Simulation summary

crystal	symmetry	system	method	remark	result
rutile GeO2	P4_2/mnm, no. 136	antimony substitutional on germanium, charge +1, atom: O with 2 Ge at 1.89 Å and 1 Sb at 1.96 Å, 2.0 Å from the defect	HSE06 ΔSCF on r²SCAN geometries	such values missed their lab check	O 1s binding energy shift with respect to the pristine bulk 0.76 eV
initially unpassivated NiAl(110) with sulfur adsorbed to an areal density of 17.3 atoms/nm²	-	reaction S(g) → S(surface), simulation cell with a 0.92 nm² cross-section parallel to the surface	rev-vdW-DF2//r²SCAN+rVV10	r2SCAN+rVV10 missed its lab check; a rebuilt layer, which a real surface needn't reach; r2SCAN+rVV10's magnetism here may be an artefact	integral reaction energy at this coverage, averaged from zero coverage -4.33 eV
h-BN	P63/mmc	Mg on B's site	HSE	not checked against measurements	most positive stable charge 1 e; lowest stable defect charge state -1 e
hydroxylated monoclinic ZrO2(-111), with 4.5 bridging OH per nm²	-	bis(ethylcyclopentadienyl)ruthenium adsorbed on a full inhibitor layer of butanal (bound by butanal + H* → C4H9O*; 3.0 per nm²), less one molecule per cell,, 1.33 nm² cell	transition-state theory on r²SCAN+rVV10	not checked against measurements; with estimated vibrations	activation energy for molecular desorption from the Arrhenius equation at 250 °C 1.03 eV; log10 of the frequency factor for molecular desorption in s⁻¹ at 250 °C 18.2; 150 °C rate constant for desorption as the intact molecule, as log10(k/s⁻¹) 6.0; 250 °C rate constant for desorption as the intact molecule, as log10(k/s⁻¹) 8.3; 350 °C rate constant for desorption as the intact molecule, as log10(k/s⁻¹) 9.9
GaN	-	fluorine substitutional on nitrogen, defect charge +2, concentration 1e20 cm⁻³, carrier-phonon scattering not included	PBEsol (partly with r²SCAN force constants) + T-matrix and Boltzmann transport	the same calculation in r2SCAN missed its lab check on dopants that give free carriers; the defect's scattering is probably a little low	lattice thermal conductivity perpendicular to the c axis at 300 K 116 W m-1 K-1; κ_L ∥ c at 300 K 107 W m-1 K-1
dissociation of GaCl(PH3)⁺ into GaCl and PH3⁺ in the gas phase	-	-	ωB97M-V//ωB97X-D3(BJ)	not checked against measurements	dissociation energy at 0 K 1.59 eV
the aqueous oxidation of the Si-Si bond of SiH2(OH)-SiH2F (a cluster model of silicon) by peracetic acid	-	3 further explicit waters, etchant at 1 mol/L, multistep oxidation	r²SCAN-D4/SMD//B3LYP-D4	this method missed its lab check; the change with temperature is unreliable	base-10 logarithm of the per-bond Eyring rate in s⁻¹ at 80 °C and an etchant concentration of 1 mol L⁻¹ 8.0
La-doped wurtzite Al0.75Sc0.25N with La on 16.7% of cation sites	-	(0001) film, -2% biaxial strain, one Al28Sc12La8N48 SQS	r²SCAN+rVV10	-	calculated density 4.259 g/cm3; effective polar phonon frequency normal to the c axis 489 cm-1; effective polar phonon frequency parallel to c 438 cm-1
the aqueous cleavage of the Si-Si bond of Si(SiH3)2(OH)-SiH3 (a cluster model of silicon) by acid hydrolysis with H3O⁺	-	3 further explicit waters, etchant at 1 mol/L, direct path with no adduct	LC-ωPBE-D3(BJ)/SMD//B3LYP-D4	this method missed its lab check; the change with temperature is unreliable; probably too high, as the hydronium must stay beside the bond	base-10 logarithm of the per-bond Eyring rate in s⁻¹ at 80 °C and an etchant concentration of 1 mol L⁻¹ -14.7; base-10 logarithm of the per-bond Eyring rate in s⁻¹ at 160 °C and an etchant concentration of 1 mol L⁻¹ -11.7
the gas-phase dissociative ionization e⁻ + AlMeCl → AlMe⁺ + Cl + 2 e⁻	-	-	r²SCAN-D4//ωB97X-D3(BJ)	not checked against measurements	0 K thermochemical threshold energy 11.50 eV
Rh(111) under 1.5% of biaxial compression	-	-	RPBE	-	work function 5.0 eV
reaction MoH2Cp2* + O* → MoH2(Cp)* + cyclo[CH(O)CHCHCHCH]* on Mo(110)	-	-	r²SCAN+rVV10//rev-vdW-DF2	the same calculation in rev-vdW-DF2 missed its lab check; a lower minimum lies just before the saddle	E_TS − E_IS, with the reactants adsorbed separately as the initial state 0.94 eV
Ni(PF3)4 adsorbed on the clean Cu(111) surface	-	non-dissociative adsorption, θ = 1.14 nm⁻²	r²SCAN+rVV10	at best metastable, as a reacted form is lower in r2SCAN+rVV10	shortest non-bonded adsorbate F to surface Cu distance 3.04 Å
w-ZnO with 2.08% Ti and 2.08% compensating vacancies on the cation sublattice	-	σ = 0, Zn46TiO48 SQS (one configuration), homogeneous P reversal, wurtzite → h-BN-like → inverted wurtzite	r²SCAN	the same calculation in r2SCAN+rVV10 missed its lab check; real films switch at far lower fields	intrinsic switching field from the maximum slope of the energy path, forward 16.5 MV/cm; intrinsic coercive field from max. dE/dP along the path, backward switching 16.4 MV/cm
the intermediate in the aqueous cleavage of the Si-B bond of SiH2(OH)-BH3⁻ (a cluster model of boron-doped silicon) by OH⁻	-	3 further explicit waters, etchant at 1 mol/L, direct path with no adduct; at this point: with the bond whole	ωB97M-V/SMD//B3LYP-D4	continuum solvation is poor at so high a charge	Wiberg index of the scissile Si–B bond to the leaving group 0.24; charge of the central Si in Knizia's intrinsic atomic orbital scheme 1.24 e; net atomic charge of the leaving B from IAO population analysis -0.37 e
surface reaction hfac(ads) → CF3C(O)CC(CF3)O(ads) + H(ads) on Ir(111)	-	hfac: hexafluoroacetylacetonate	rev-vdW-DF2	this method missed its lab check	barrier height from the adsorbed reactant to the transition state 0.68 eV